Simulation summary

Crystal	Symmetry	System	Functional	Net spin on the atom (in its Voronoi cell) [electrons]	Net d spin on the atom (in its PAW sphere) [electrons]
ordered Hf0.5Zr0.5O2	Pc	substitutional titanium impurity at the hafnium site, polar orthorhombic phase, Hf and Zr in alternate (001) planes, charge -2, spin 1, about C1 symmetry, nucleus: Hf with 7 O at 2.06 to 2.23 Å, 3.46 Å from the atom with the most spin	HSE06	0.007	0.006